Calculated properties

cubic O3Y2, pair made of a Hf-on-Y substitution and interstitial H, energetically preferred configuration in each charge state
functional: HSE06 hybrid DFT
remark: not checked against measurements
lowest principal value of the force dipole tensor at defect charge q = 0 (positive when it dilates the crystal): -6.6 eV
middle principal value of the elastic dipole tensor Pij at q = 0 (positive = expands the crystal): -4.6 eV
highest principal component of the elastic dipole tensor, P_max (charge state 0, positive for expansion of the host): -2.2 eV

α-Al2O3 (R-3c), C on O's site next to Mg on Al's site, in its lowest form at each charge
functional: HSE06 hybrid DFT
remark: the supercell may bias an open shell's anisotropy; not checked against measurements
min eig(Pij), elastic dipole tensor, q = -1, EF − E_VBM = 0 (positive for expansion): 9.5 eV
second-largest principal value of the elastic dipole tensor Pij at q = -1 with the Fermi level at the valence band edge (positive sign for expansion): 15.5 eV
most positive principal value of the elastic dipole tensor for charge state -1, Fermi level pinned at the VBM (positive for an expansive defect): 24.0 eV

4H-CSi, pair made of a C antisite on the Si site and a Sc-on-Si substitution, energetically preferred configuration in each charge state
functional: HSE06 hybrid DFT
remark: not checked against measurements
min eig(Pij), elastic dipole tensor, q = -1, EF − E_VBM = 0 (positive for expansion): -3.6 eV
second-largest principal value of the elastic dipole tensor Pij at q = -1 with the Fermi level at the valence band edge (positive sign for expansion): -2.1 eV
most positive principal value of the elastic dipole tensor for charge state -1, Fermi level pinned at the VBM (positive for an expansive defect): 3.8 eV

monoclinic Ga2O3, pair made of a Be-on-Ga substitution and a Ti-on-Ga substitution, energetically preferred configuration in each charge state
functional: r2SCAN meta-GGA
remark: the supercell may bias an open shell's anisotropy; not checked against measurements
min eig(Pij), elastic dipole tensor, q = +1, EF − E_VBM = 0 (positive for expansion): -7.5 eV
second-largest principal value of the elastic dipole tensor Pij at q = +1 with the Fermi level at the valence band edge (positive sign for expansion): -6.9 eV
most positive principal value of the elastic dipole tensor for charge state +1, Fermi level pinned at the VBM (positive for an expansive defect): -5.3 eV

baddeleyite-type HfO2, pair made of a Nb-on-Hf substitution and a Sc-on-Hf substitution, energetically preferred configuration in each charge state
functional: DD-r2SCAN
remark: the supercell may bias an open shell's anisotropy; not checked against measurements
min eig(Pij), elastic dipole tensor, q = +1, EF − E_VBM = 0 (positive for expansion): -8.0 eV
second-largest principal value of the elastic dipole tensor Pij at q = +1 with the Fermi level at the valence band edge (positive sign for expansion): -2.4 eV
most positive principal value of the elastic dipole tensor for charge state +1, Fermi level pinned at the VBM (positive for an expansive defect): -1.5 eV

wurtzite GaN (P63mc), Fe on Ga's site next to interstitial N, in its lowest form at each charge
functional: HSE06 hybrid DFT
remark: not checked against measurements
lowest principal value of the force dipole tensor at defect charge q = 0 (positive when it dilates the crystal): 7.4 eV
middle principal value of the elastic dipole tensor Pij at q = 0 (positive = expands the crystal): 11.2 eV
highest principal component of the elastic dipole tensor, P_max (charge state 0, positive for expansion of the host): 21.1 eV

Si2N2O (Cmc21), C on N's site next to a vacancy of O, in its lowest form at each charge
functional: r2SCAN meta-GGA
remark: not checked against measurements
min eig(Pij), elastic dipole tensor, q = -1, EF − E_VBM = 0 (positive for expansion): -11.7 eV
second-largest principal value of the elastic dipole tensor Pij at q = -1 with the Fermi level at the valence band edge (positive sign for expansion): 2.1 eV
most positive principal value of the elastic dipole tensor for charge state -1, Fermi level pinned at the VBM (positive for an expansive defect): 5.9 eV

diamond cubic Si (Fd-3m), In on Si's site next to interstitial Ni, in its lowest form at each charge
functional: DD-r2SCAN
min eig(Pij), elastic dipole tensor, q = -1, EF − E_VBM = 0 (positive for expansion): 8.5 eV
second-largest principal value of the elastic dipole tensor Pij at q = -1 with the Fermi level at the valence band edge (positive sign for expansion): 8.5 eV
most positive principal value of the elastic dipole tensor for charge state -1, Fermi level pinned at the VBM (positive for an expansive defect): 10.0 eV

HfZrO4 (Pc), Mg on Hf's site next to Y on Zr's site, an ordered alloy, in its lowest form at each charge
functional: HSE06 hybrid DFT
remark: the pair may not be bound; not checked against measurements
min eig(Pij), elastic dipole tensor, q = -3, EF − E_VBM = 0 (positive for expansion): 6.1 eV
second-largest principal value of the elastic dipole tensor Pij at q = -3 with the Fermi level at the valence band edge (positive sign for expansion): 16.4 eV
most positive principal value of the elastic dipole tensor for charge state -3, Fermi level pinned at the VBM (positive for an expansive defect): 18.9 eV

alpha-quartz O2Si (P3_221), pair made of a S-on-O substitution and a missing Si atom, energetically preferred configuration in each charge state
functional: r2SCAN meta-GGA
remark: depends on the cell's size; not checked against measurements
lowest principal value of the force dipole tensor at defect charge q = 0 (positive when it dilates the crystal): -18.6 eV
middle principal value of the elastic dipole tensor Pij at q = 0 (positive = expands the crystal): 2.3 eV
highest principal component of the elastic dipole tensor, P_max (charge state 0, positive for expansion of the host): 5.9 eV

beta-N4Si3, pair made of a C-on-Si substitution and a Mg-on-Si substitution, energetically preferred configuration in each charge state
functional: DD-r2SCAN
remark: the supercell may bias an open shell's anisotropy; not checked against measurements
min eig(Pij), elastic dipole tensor, q = -1, EF − E_VBM = 0 (positive for expansion): -0.3 eV
second-largest principal value of the elastic dipole tensor Pij at q = -1 with the Fermi level at the valence band edge (positive sign for expansion): 2.0 eV
most positive principal value of the elastic dipole tensor for charge state -1, Fermi level pinned at the VBM (positive for an expansive defect): 22.0 eV

MgO (Fm-3m), pair made of a Na-on-Mg substitution and a Ti-on-Mg substitution, energetically preferred configuration in each charge state
functional: DD-r2SCAN
remark: the supercell may bias an open shell's anisotropy; not checked against measurements
min eig(Pij), elastic dipole tensor, q = -1, EF − E_VBM = 0 (positive for expansion): 9.3 eV
second-largest principal value of the elastic dipole tensor Pij at q = -1 with the Fermi level at the valence band edge (positive sign for expansion): 9.9 eV
most positive principal value of the elastic dipole tensor for charge state -1, Fermi level pinned at the VBM (positive for an expansive defect): 12.0 eV

diamond-cubic Ge (Fd-3m), Ga on Ge's site next to a vacancy of Ge, in its lowest form at each charge
functional: r2SCAN meta-GGA
min eig(Pij), elastic dipole tensor, q = -2, EF − E_VBM = 0 (positive for expansion): -10.4 eV
second-largest principal value of the elastic dipole tensor Pij at q = -2 with the Fermi level at the valence band edge (positive sign for expansion): -7.3 eV
most positive principal value of the elastic dipole tensor for charge state -2, Fermi level pinned at the VBM (positive for an expansive defect): 0.0 eV

cubic InP (F-43m), pair made of a Si-on-In substitution and interstitial H, energetically preferred configuration in each charge state
functional: HSE06 hybrid DFT
lowest principal value of the force dipole tensor at defect charge q = 0 (positive when it dilates the crystal): -6.1 eV
middle principal value of the elastic dipole tensor Pij at q = 0 (positive = expands the crystal): -6.1 eV
highest principal component of the elastic dipole tensor, P_max (charge state 0, positive for expansion of the host): -5.2 eV

monoclinic O2Zr (P2_1/c), vanadium-on-Zr substitution, energetically preferred configuration in each charge state
functional: DD-r2SCAN
remark: the supercell may bias an open shell's anisotropy; not checked against measurements
min eig(Pij), elastic dipole tensor, q = -1, EF − E_VBM = 0 (positive for expansion): -7.7 eV
second-largest principal value of the elastic dipole tensor Pij at q = -1 with the Fermi level at the valence band edge (positive sign for expansion): -5.4 eV
most positive principal value of the elastic dipole tensor for charge state -1, Fermi level pinned at the VBM (positive for an expansive defect): -0.7 eV

hexagonal La2O3 (P-3m1), interstitial Ca, in the lowest form on its migration path
functional: r2SCAN meta-GGA
remark: not checked against measurements
min eig(Pij), elastic dipole tensor, q = +2, EF − E_VBM = 0 (positive for expansion): 8.3 eV
second-largest principal value of the elastic dipole tensor Pij at q = +2 with the Fermi level at the valence band edge (positive sign for expansion): 8.3 eV
most positive principal value of the elastic dipole tensor for charge state +2, Fermi level pinned at the VBM (positive for an expansive defect): 12.6 eV